Within r2SCAN, Mg-Ta co-doped wurtzite GaN with 4.17% Mg and 2.08% Ta on the cation sites (stress-free, one quasi-random Ga45Mg2TaN48 cell) (remark: not checked against measurements) is found to have an electromechanical coupling kt² of 1.7 %.
the reaction Ti(CH3CH(CH3)O)4* → Ti(CH3CH(CH3)O)3* + CH3CH(CH3)O* on Si-terminated C54-TiSi2(111) was studied in rev-vdW-DF2 (remark: this method puts whole depositions too far uphill), where its reaction energy (each species adsorbed separately) equals -0.16 eV.